DFT results

We ran r²SCAN shifted to the HSE06 gap with spin–orbit coupling on PbCdI2Br2 (C2/m, #12) and found that its static refractive index n(0) is 2.27, its optical dielectric constant is 5.16, its refractive index at 589 nm is 2.42, its optical anisotropy Δn in the long-wavelength limit is 0.135, its Δn at 589 nm is 0.192 and its Abbe no. is 10.